Calculated properties

compound, symmetry, system, functional, remark, magnetic moment [μ_B/atom]
PdTbC2, #38, in the TbNiC2 lattice, PBEsol+U, -, 1.53
CoFeZr, #74, -, DFT (PBEsol), doubtful: it relaxed to a cell whose proportions differ from the given one's by over 8%, 0.62
MnSnF6, P-1, -, DFT (PBEsol), -, 0.00
CrRaS2, #129, -, DFT (r2SCAN), -, 1.00
MnCuSrGe2, #119, "uniaxial strain ∥ [001]: +3%, transverse dimensions constant", HSEsol, -, 0.84
Eu3SnZnTe5, R3m, at 2 GPa, DFT (r2SCAN), -, 2.10
InCo6Ni, #123, -, DFT (PBEsol), -, 1.19
MnCsSb, #129, -, DFT (PBEsol), -, 0.00
TiRbBr3, #194, -, MN15-L, -, 0.40
NiCu2O2, #15, AFM ↑↓↑↓, DFT (r2SCAN), -, 0.00
CrScNa2Se4, #10, ferromagnetic alignment, DFT-LDA, -, 0.38
PtCo2, #12, ↑↑↓↓ spin order, r2SCAN+SOC, -, 0.00
GaCo3Mn2, #164, -, DFT (PBEsol), -, 1.33
Co2Pt2Ni, Imm2, -1.5% biaxial strain in the (001) plane, DFT (PBEsol), -, 0.97
NiCaO2, #123, -, DFT (PBEsol), doubtful, 0.11
MnBaCO3F2, #176, magnetic ordering: ferromagnetic, LDA+U, -, 0.62